Simulation summary

Sc4Hf (Cmmm) by r2SCAN → dNN(Sc–Sc) 2.93 Å, Sc–Hf nearest-neighbor distance 3.03 Å
monoclinic Mn2Nb2O7 (C2/m) by r²SCAN+U → elastic constant C46 3.6 GPa
tetragonal Li6FeN4 (P42/nmc) by r2SCAN → ΔHf -0.51 eV per atom
monoclinic Na4PbGe2Se6 (C2) by r²SCAN with spin–orbit coupling → SOC-induced valence-band spin splitting 29 meV, SOC-induced conduction-band spin splitting 190 meV